DFT results

With r2SCAN, we obtain for the (100) surface of ScAuAg (space group P4/nmm) (3.5 Å film) an electronic density of states near the Fermi level (within about 0.2 eV) of 0.841 states/eV per atom.
Calculations on the (11-20) surface of TaCrGaC (space group P-3m1) (film 4.5 angstroms in thickness) with r2SCAN yield an electronic density of states near the Fermi level (within about 0.2 eV) of 0.478 states/eV per atom and a spin polarization around the Fermi energy of 25.56 %.